magnesium carbodiimide in R$\bar{3}$m, (10$\bar{1}$0) face, film 7.5 angstroms in thickness; SCAN+rVV10; conduction band minimum below the vacuum level: 3.71 eV
FrYO$_2$ in P6$_3$/mmc, (11$\bar{2}$0) face, film 8.9 angstroms in thickness; r²SCAN; conduction band minimum below the vacuum level: 0.79 eV
Cs2OsO2Cl4 in I4/mmm, (100) surface, 3.6 Å film; HISS; conduction band minimum below the vacuum level: 3.18 eV
Mg$_2$Cd$_3$Se$_2$Te$_3$ in I$\bar{4}$m2, (100) face, film 6.7 angstroms in thickness; WC; conduction band minimum below the vacuum level: 3.79 eV
BaPbHgO2Br2 in Cm, (010) surface, 6.2 Å film; r²SCAN; conduction band minimum below the vacuum level: 2.43 eV
strontium trisulfide in Aea2, (010) face, film 16.1 angstroms in thickness; LDA; conduction band minimum below the vacuum level: 3.93 eV
zinc telluride in P4$_2$/mnm, (100) face, film 11.1 angstroms in thickness; vdW-DF2; conduction band minimum below the vacuum level: 4.14 eV; vs measured: ZnTe (F-43m): electron affinity 3.5 eV (300 K)
Ga5As3Sb2 in I-4m2, (100) surface, 8.3 Å film; PBEsol; conduction band minimum below the vacuum level: 4.12 eV
In$_2$Ga$_4$Te$_5$Se, neutral selenium antisite on the tellurium site (site 5 of 5) in a sheet, 36-atom host supercell; r²SCAN (remark: doubtful); conduction band minimum below the vacuum level: 3.54 eV
scheelite strontium tungsten oxide in I4$_1$/a, (101) face, film 9.8 angstroms in thickness; r2SCAN+SOC; conduction band minimum below the vacuum level: 0.94 eV
Pt$_3$TeS$_2$Se$_3$ in Cm, isolated sheet, 1L; BEEF-vdW (remark: doubtful); conduction band minimum below the vacuum level: 4.38 eV
In2PbF4 in I4/mmm, sheet, 1 layer; LDA; conduction band minimum below the vacuum level: 2.77 eV
ZrSnSSe$_3$ in Pm, isolated sheet, 2L; LDA (remark: doubtful); conduction band minimum below the vacuum level: 5.63 eV
Rb$_2$CaZn$_2$Se$_4$ in C2/m, (010) face, film 8.2 angstroms in thickness; HISS; conduction band minimum below the vacuum level: 2.59 eV
PbCdSnS$_3$ in P3m1, (11$\bar{2}$0) face, film 4.0 angstroms in thickness; PBEsol+D3; conduction band minimum below the vacuum level: 3.27 eV
PbF$_3$ in Fm$\bar{3}$m, (001) face, film 9.0 angstroms in thickness; PBEsol; conduction band minimum below the vacuum level: 5.93 eV
Fr2Se3 in Cmc21, (110) surface, 6.5 Å film; TASK; conduction band minimum below the vacuum level: 1.34 eV
BaPb2C2O6F2 in R-3m, sheet, 1 layer; r2SCAN+rVV10; conduction band minimum below the vacuum level: 1.04 eV
AlSiO$_3$ in P$\bar{3}$1m, (10$\bar{1}$0) face, film 4.1 angstroms in thickness; PBEsol; conduction band minimum below the vacuum level: 2.70 eV
Ba$_2$SeTe in Pmmn, (010) face, film 10.2 angstroms in thickness; SCAN+rVV10; conduction band minimum below the vacuum level: 2.34 eV
Ga$_3$Al$_2$P$_3$Sb$_2$ in R3m, (11$\bar{2}$0) face, film 4.0 angstroms in thickness; HSE06; conduction band minimum below the vacuum level: 3.44 eV
CoTeI in C2/m, isolated sheet, 3L; LDA; conduction band minimum below the vacuum level: 4.57 eV
chalcopyrite CuBSe$_2$, (110) face, film 9.3 angstroms in thickness; r2SCAN+D3(BJ)-ATM; conduction band minimum below the vacuum level: 3.91 eV
GaAlSb$_2$ in Pca2$_1$, (100) face, film 15.0 angstroms in thickness; HSEsol; conduction band minimum below the vacuum level: 4.21 eV